DFT results

DFT-LDA gives rhombohedral lithium tantalum oxide (Li₇TaO₆) [R3] a formation energy of -2.5 eV/atom.

r²SCAN gives orthorhombic hafnium tantalum silicide (Hf₃TaSi₈) [C222] a formation energy of -0.5 eV/atom.

GGA-PBE predicts that hexagonal intermetallic Co₄InBi [P6̄m2] has a formation energy of 0.4 eV/atom.

PBEsol+D3(BJ) predicts that δ-HAlO₂ [Pmn2₁] has a formation energy of -2.4 eV/atom. Experimentally, HAlO2 (boehmite, Cmcm) has a formation enthalpy of -985.3 kJ/mol (298.15 K).